Calculated properties

rev-vdW-DF2 gives Ag in place of one Mo atom 4.0 Å below the stepped Mo(321) surface a vertical offset of Ag above the highest atoms of the clean substrate of -3.98 Å, a distance of Ag from the ideal lattice position of 0.02 Å, a closest silver–molybdenum contact distance of 2.77 Å, a Bader charge on Ag of -0.58 e and a largest host-lattice atomic displacement u_max of 0.10 Å.